Calculations on Ga$_{2}$AlSb$_{3}$ [No. 119] with DFT (LDA) yield a lowest zone-center optical phonon frequency (negative if imaginary) of 53.58 cm⁻¹.
Calculations on B2 WMo (under uniaxial strain of -3% in the [111] direction) with PET-OMAD-S (machine-learned potential) yield a lowest zone-center optical phonon frequency (negative if imaginary) of 180.7 cm⁻¹.
Calculations on a sheet of Bi2Te2Se (+2.4% biaxial strain in its plane) with MACE-MPA-0 (machine-learned potential) yield a lowest zone-center optical phonon frequency (negative if imaginary) of 34.67 cm⁻¹.
With PET-OMat-S (machine-learned potential), we obtain for a 2D form of Ti$_{2}$Cl$_{3}$Br$_{3}$ a lowest zone-center optical phonon frequency (negative if imaginary) of 16.46 cm⁻¹.
Calculations on GaSbSe2Te [R3m] with PBE+D3(BJ) yield a lowest zone-center optical phonon frequency (negative if imaginary) of 39.71 cm⁻¹.
With vdW-DF-C09, we obtain for zinc-blende CdSe (under uniaxial strain of +1.5% in the [001] direction) a lowest zone-center optical phonon frequency (negative if imaginary) of 178.6 cm⁻¹.
With PET-OMAD-S+D3(BJ) (machine-learned potential), we obtain for Ge$_{3}$Hf$_{3}$N$_{8}$ [No. 166] a lowest zone-center optical phonon frequency (negative if imaginary) of 56.13 cm⁻¹.
Calculations on Mg$_{2}$CdZnO$_{4}$ [No. 156] (+1.2% biaxial strain parallel to (11$\bar{2}$0)) with DFT-PBE yield a lowest zone-center optical phonon frequency (negative if imaginary) of 53.21 cm⁻¹.
Calculations on WMoS$_{2}$Te$_{2}$ [No. 187] (under 6 GPa) with DFT (LDA) yield a lowest zone-center optical phonon frequency (negative if imaginary) of 44.56 cm⁻¹.
Calculations on 6H-BaTiO$_{3}$ with DFT-PBEsol (remark: doubtful) yield a lowest zone-center optical phonon frequency (negative if imaginary) of -84.66 cm⁻¹.
With SevenNet-l3i5 (machine-learned potential), we obtain for NaAgO$_{4}$ [No. 10] a lowest zone-center optical phonon frequency (negative if imaginary) of 84.25 cm⁻¹.
Calculations on a 2D form of KBr with DFT-PBE yield a lowest zone-center optical phonon frequency (negative if imaginary) of 33.22 cm⁻¹.
With GFN1-xTB (tight binding), we obtain for a 2D form of WSSe (in-plane ε$_{xx}$ = ε$_{yy}$ = +1%) a lowest zone-center optical phonon frequency (negative if imaginary) of 210.3 cm⁻¹.
With DFT-PBE, we obtain for NaNO$_{2}$ [No. 44] (under uniaxial strain of -1% in the [010] direction) a lowest zone-center optical phonon frequency (negative if imaginary) of 123.3 cm⁻¹, an ε$_{∞}$ (isotropic average) of 2.210 and a long-wavelength index of refraction (isotropic average) of 1.487. When unstrained NaNO2 (Imm2) is measured, the refractive index is 1.651 (at 589 nm, greatest principal value).
With DFT-PBEsol, we obtain for SnGeO4 [P21/c] a lowest zone-center optical phonon frequency (negative if imaginary) of 50.78 cm⁻¹.
With DFT-PBEsol, we obtain for IrCu [R-3m] a lowest zone-center optical phonon frequency (negative if imaginary) of 132.0 cm⁻¹.
With Tersoff (force field), we obtain for GeSi$_{3}$ [No. 156] (+3% biaxial strain parallel to (0001)) a lowest zone-center optical phonon frequency (negative if imaginary) of 136.8 cm⁻¹.
With CHGNet 0.3.0 (machine-learned potential), we obtain for FeNi$_{2}$O$_{3}$ [No. 164] a lowest zone-center optical phonon frequency (negative if imaginary) of -49.28 cm⁻¹.
With PBE+D3(BJ), we obtain for HfPtS4 [P2/m] (+1% uniaxial strain along [100]) a lowest zone-center optical phonon frequency (negative if imaginary) of -84.09 cm⁻¹.
With DFT-r2SCAN, we obtain for ScAlN2 [P4/mmm] (-1.6% biaxial strain in the (110) plane) a lowest zone-center optical phonon frequency (negative if imaginary) of 53.45 cm⁻¹.
Calculations on Ru$_{3}$CoAl$_{6}$ [No. 156] with SevenNet-l3i5 (machine-learned potential) yield a lowest zone-center optical phonon frequency (negative if imaginary) of 64.99 cm⁻¹.
With SevenNet-0 (machine-learned potential), we obtain for CaTe3 [P4/mmm] a lowest zone-center optical phonon frequency (negative if imaginary) of -66.25 cm⁻¹.
With DFT-PBE, we obtain for AlNO4 [I-4] a lowest zone-center optical phonon frequency (negative if imaginary) of 176.4 cm⁻¹, an ε$_{∞}$ (isotropic average) of 2.700, a long-wavelength index of refraction (isotropic average) of 1.643 and an optical anisotropy Δn (n$_{e}$ − n$_{o}$) of 0.000.
With DFT-r2SCAN, we obtain for BeO [No. 136] (+2% biaxial strain parallel to (001)) a lowest zone-center optical phonon frequency (negative if imaginary) of 198.7 cm⁻¹ and an ε$_{∞}$ (isotropic average) of 2.880. In experiments on unstrained BeO (alpha, P63mc), the electronic permittivity is 3 (300 K, approximate).
With PET-OMat-S (machine-learned potential), we obtain for Al$_{5}$PAsSb$_{3}$ [No. 160] a lowest zone-center optical phonon frequency (negative if imaginary) of 39.98 cm⁻¹.
With DFT-PBEsol, we obtain for CsRbO [No. 216] a lowest zone-center optical phonon frequency (negative if imaginary) of 100.1 cm⁻¹ and an ε$_{∞}$ (isotropic average) of 4.056.
With DFT-PBEsol, we obtain for Cd$_{6}$S$_{5}$Se [No. 156] a lowest zone-center optical phonon frequency (negative if imaginary) of 26.45 cm⁻¹.
With DFT-PBEsol, we obtain for GaAlAsP [No. 25] a lowest zone-center optical phonon frequency (negative if imaginary) of 94.00 cm⁻¹, an ε$_{∞}$ (isotropic average) of 10.39 and a long-wavelength index of refraction (isotropic average) of 3.224.
Calculations on Al4SeS3 [P3m1] (on the lattice of Ga4SeS3) with PBE+D3(BJ) yield a lowest zone-center optical phonon frequency (negative if imaginary) of 30.42 cm⁻¹, an ε$_{∞}$ (isotropic average) of 6.213, a long-wavelength index of refraction (isotropic average) of 2.493 and an optical anisotropy Δn (n$_{e}$ − n$_{o}$) of -0.287.
Calculations on Ga$_{4}$AsSb$_{2}$P [No. 6] with DFT-PBE yield a lowest zone-center optical phonon frequency (negative if imaginary) of 39.94 cm⁻¹.
With PET-OMat-S (machine-learned potential), we obtain for TiSi [No. 65] (+1.5% biaxial strain parallel to (010)) a lowest zone-center optical phonon frequency (negative if imaginary) of 160.6 cm⁻¹.
With PET-MAD-S 1.6 (machine-learned potential), we obtain for Ge$_{2}$Si$_{9}$C [No. 156] a lowest zone-center optical phonon frequency (negative if imaginary) of 61.00 cm⁻¹.